Computed values

Compound; Space group; System; Theory; Remark; Volume [Å³ per atom]
Fe2RuNi2Cu; C2; parallel magnetic moments; vdW-DF2; doubtful; 12.9
Hf2CoSi2; C2/m; biaxially strained by -1.5% in the (001) plane; r²SCAN; -; 15.0